Computed values

reaction AlH(dmap)* → Al(dmap)* + H* on Al-terminated θ-CuAl2(001), dmap: 1-dimethylamino-2-propoxide | r2SCAN+rVV10//rev-vdW-DF2 (remark: the same calculation in rev-vdW-DF2 missed its lab check; the saddle has no imaginary mode on a rigid slab; the surface itself rearranges) | forward barrier E_a,fwd, referenced to the adsorbed reactant: 0.74 eV
a free-standing (001) film of 6 cation layers cut from polar orthorhombic (Pca21) ZrO2, polar axis c, at +1.5% biaxial strain, bare, faces named by its polarization as cut | r2SCAN+rVV10 (remark: not checked against measurements; the film left that phase as it relaxed, and what it became depends on the search) | slab excess energy over the equally strained bulk, divided by the combined area of both faces: 1.783 J/m^2 | E_rel (ref. bulk m-phase, P21/c, at zero strain): 565.1 meV per cation | difference in vacuum energy level, positively poled face minus negatively poled face: -0.01 eV
amorphous InGaZnO4 (a-InGaZnO4), Zn atom (neighbours O at 1.96, 2.00 and 2.03 Å; H at 1.57 Å; nearest metal Zn at 2.72 Å; 1.57 Å from the defect) at an O vacancy holding one H (charge +1; as H on metal; the missing O was bonded to 1 In, 1 Ga and 2 Zn; nearest metals Ga at 2.0 Å, Zn at 2.2 Å, Zn at 2.4 Å, In at 3.0 Å and Ga at 3.1 Å) | HSE06 on r2SCAN geometries (remark: such values missed their lab check; a learned potential made the glass) | zinc-67 quadrupolar coupling C_Q: -19.2 MHz | quadrupole asymmetry parameter η: 0.72
surface reaction CH2CHCHCH2_ads → CH2CHCHCH_ads + H_ads on single-crystal Mo(110) | optB88-vdW//rev-vdW-DF2 (remark: not checked against measurements) | reaction energy with each species adsorbed separately: -0.40 eV
gas-phase dissociative ionization e⁻ + TiCl3(acac) → TiCl2(acac) + Cl⁺ + 2 e⁻, acac: acetylacetonato | PBE0-D3(BJ)//ωB97X-D3(BJ) (remark: not checked against measurements) | 0 K thermochemical threshold energy: 15.96 eV
rhombohedral Bi2Te3, interstitial boron atom, with the pure elements as reservoirs | DFT-HSE06 (remark: a lower state may be missing; not checked against measurements) | formation energy (E_F = E_g/2): 2.20 eV | stable charge state q at midgap E_F: 3 e | formation energy at the VBM for charge state +3: 0.95 eV | formation energy at the VBM for charge state +1: 1.87 eV
methylated amorphous SiO2 (a model of SiOCH), with 2.8 Si-CH3 and 1.4 OH per nm², RuO4 adsorbed on a full inhibitor layer of HCOOH (bound by HCOOH + OH* → CHO2* + H2O; 1.4 per nm²), 1.45 nm² cell | ωB97M-V//r2SCAN+rVV10 (remark: not checked against measurements; one patch of a glass that a learned potential made; the slab may have a lower form) | adsorption energy for molecular (undissociated) adsorption, negative if favorable: -0.54 eV
GaAs [F-43m], 90° Shockley partial, Burgers vector 1/6⟨112⟩, line along ⟨110⟩, glide plane (111), core structure: glide set, with the double-period reconstruction, dipole array with cores 20 Å apart | dielectric-dependent r2SCAN hybrid on r2SCAN geometries (remark: the same calculation in HSE06 missed its lab check) | highest occupied electronic state of the two cores, referenced to the bulk valence band edge (bulk E_g = 1.37 eV): 0.23 eV | lowest empty electronic level of the two cores, referenced to the bulk E_v (E_g,bulk = 1.37 eV): 1.19 eV
the aqueous cleavage of the Si-O bond of Si(OH)3-OSiH3 (a cluster model of SiO2) by F⁻, 3 further explicit waters, etchant at 1 mol/L, associative path | ωB97M-V/C-PCM//B3LYP-D4 (remark: this method missed its lab check; the change with temperature is unreliable) | log10 of the Eyring rate constant per bond (s⁻¹) at 80 °C and 1 M etchant: 3.3
system of two uncharged Sb atoms in free space, lowest electronic state found, head-on collision, by centre-of-mass energy | scalar-relativistic LDA (remark: not checked against measurements) | classical turning point at 1 eV: 1.942 Å | classical turning point at 3 eV: 1.880 Å | classical turning point at 10 eV: 1.733 Å | classical turning point at 30 eV: 1.522 Å | classical turning point at 100 eV: 1.244 Å | classical turning point at 300 eV: 0.998 Å
6.25 cat.% Gd + 3.12 cat.% Ce co-doped tetragonal HfO2 (P42/nmc) with compensating O vacancies on 1.56% of O sites, stress-free, one quasi-random Hf29Gd2CeO63 cell | r2SCAN+rVV10 (remark: the tetragonal cell is distorted, and is tetragonal only on average) | theoretical density: 10.258 g/cm³
single gas-phase pair of neutral Zn and Cd atoms, lowest electronic state found, classical scattering by the repulsive part of the potential, by centre-of-mass energy | scalar-relativistic Hartree-Fock (remark: not checked against measurements) | momentum-transfer cross section at 100 eV: 4.46 Å² | momentum-transfer cross section at 300 eV: 2.83 Å² | momentum-transfer cross section at 1000 eV: 1.51 Å² | momentum-transfer cross section at 3000 eV: 0.809 Å²
P-doped Si3Ge (P-4m2, 3.12% of Ge sites substituted, 3.8×10²⁰ cm⁻³), ordered alloy, periodic array of neutral dopants, at the undoped r2SCAN lattice, no spin-orbit coupling | HSE06 on r2SCAN geometries (remark: not checked against measurements; the sampled k-points may miss some valleys) | Fermi energy measured from the bottom of the conduction band in the dopant-free host with as many added electrons and a uniform neutralizing background: 0.301 eV
amorphous multicomponent oxide with In, Ga and Zn cations in a mole ratio of 1:1:4, Ga atom (neighbours O at 1.82, 1.89, 1.89, 2.04 and 2.09 Å; nearest metal Zn at 2.84 Å; 2.35 Å from the defect) at interstitial H (charge 0; as H on metal; nearest metals Zn at 1.8 Å, Zn at 2.1 Å, Ga at 2.4 Å, Zn at 2.4 Å and Zn at 2.9 Å) | LAK on r2SCAN geometries (remark: a learned potential made the glass; this form is never the stable one in HSE06) | integrated s spin density within the atom's PAW sphere: -0.003 electrons | p spin population ρ_p inside the atom's PAW sphere: -0.005 electrons | n_d↑ − n_d↓ in the atom's PAW sphere: 0.000 electrons
a 4-layer stack of BN in Ab Bc Ab Bc stacking, sites lettered from the bottom, anions in capitals, doped by two symmetric gates, carriers at 300 K, atoms held fixed | rev-vdW-DF2 with spin-orbit coupling (remark: not checked against measurements; rough if the carriers fill a light pocket) | height of the Fermi level above the top of the valence band at 3×10¹³ holes per square centimeter: -1 meV | height of the Fermi level above the top of the valence band at 1×10¹³ holes per square centimeter: 34 meV | height of the Fermi level above the top of the valence band at 0.3×10¹³ holes per square centimeter: 64 meV
an isolated pair of neutral O and Kr atoms, lowest electronic state found, head-on collision, by centre-of-mass energy | scalar-relativistic MP2 (remark: not checked against measurements) | classical turning point at 1 eV: 2.120 Å | classical turning point at 3 eV: 1.475 Å | classical turning point at 10 eV: 1.258 Å | classical turning point at 30 eV: 1.063 Å | classical turning point at 100 eV: 0.844 Å | classical turning point at 300 eV: 0.634 Å
am-HfO2 with 6.7 F per nm² of surface, etch step *HfF4 + HF(g) → *HfF4-F + H (on 1 O) (HF splitting its H-F bond), at a site where one Hf atom starts bonded to O at 1.96, O at 2.03, O at 2.03, F at 2.16, F at 2.18, F at 2.25, F at 2.43 Å, 1.19 nm² cell | ωB97M-V//r2SCAN+rVV10 (remark: not checked against measurements; one patch of a glass that a learned potential made; one site of one small amorphous model; the surface is metastable, as it has a lower form) | adsorption energy before reaction (negative if bound): -1.03 eV
CH3CC* → CH2CC* + H* on Co/Si-terminated CoSi(100) | harmonic transition-state theory on rev-vdW-DF2 (remark: this method missed its lab check on barriers) | log10(k_f/s⁻¹) at 200 °C: 4.0 | log10(k_f/s⁻¹) at 300 °C: 5.5 | log10(k_f/s⁻¹) at 400 °C: 6.5 | log10 of the reverse rate coefficient in s⁻¹ per surface site at 300 °C, for unit coverages of the reacting species: 9.6
V_O in a-In-Zn-O (In:Zn = 1:2), 156-atom sample no. 1 | HSE06 (relaxed in HSE06) (remark: a learned potential made the glass; not checked against measurements; the highest saddle's energy is only estimated) | long-range migration barrier from the lowest-energy site, charge state +2: 1.30 eV
Cu [Fm-3m], free-standing 1.99 nm diameter [110] nanowire, 69 atoms per repeat, 300 K, current along the wire | PBEsol on rescaled r2SCAN geometries (remark: not checked against measurements; the k-mesh may miscount a channel) | Sharvin conductance: 44.9 G₀ | area-normalized ballistic conductance: 1.12 ×10¹⁵ S/m² | ballistic conductance per area normalized to the bulk value: 0.950 | conductivity relative to bulk at the same constant relaxation time: 0.785
(Sc,Ta)-codoped Hf0.5Zr0.5O2 in the non-polar Pbcn phase, with Sc on 3.12% and Ta on 3.12% of cation sites, stress-free, one quasi-random Hf15Zr15ScTaO64 cell | DFT-r2SCAN (remark: not checked against measurements) | shortest pseudocubic lattice parameter: 4.936 Å | middle pseudocubic lattice parameter: 5.224 Å | length of the longest pseudocubic cell edge: 5.730 Å
amorphous WO3 with 4.1 OH per nm² (a model of tungsten's native oxide), carrying the product of O-H* + MoO2Cl2 → O-MoO2Cl* + HCl, H2 adsorbed, 1.46 nm² cell | transition-state theory on optB88-vdW//r2SCAN+rVV10 (remark: not checked against measurements; one patch of a glass that a learned potential made; the precursor's own reaction is doubtful) | log10 of the rate constant for non-dissociative desorption in s⁻¹ at 150 °C: 12.3 | log10 of the rate constant for non-dissociative desorption in s⁻¹ at 250 °C: 12.2 | log10 of the rate constant for non-dissociative desorption in s⁻¹ at 350 °C: 12.2 | log10 of the rate constant for non-dissociative desorption in s⁻¹ at 450 °C: 12.1
reaction Re(O)H⁺(g) → ReO⁺(g) + H(g) | ωB97M-V//ωB97X-D3(BJ) (remark: not checked against measurements; a ground state's spin is unsure) | energy of dissociation at 0 K: 3.28 eV
MgOs3B4 [Cmcm], r2SCAN structure, axes a < c < b | DFT-HSE06 | G/A (ballistic) across (111): 0.434 ×10¹⁵ S/m²